formula  system  theory  remark  energy of the final state relative to the neutral dangling bond alone, H2 in the gas and an electron at the conduction edge of Si [eV]
threefold-coordinated Si atom with one dangling bond and three Si neighbours, near the interface between HfO2 and Si(001)  0.7 Å into the Si from interface 2, the lower (001) face of Si against HfO2, total charge -1, reaction: Si-H + H in a bond of the channel → bare Si + H2  HISS  one path at one site in one model; the atom ends bonded to another, not bare; only one step of a longer route, starting from an intermediate; the products have a lower arrangement; the same calculation in HSE06 missed its lab check  -0.79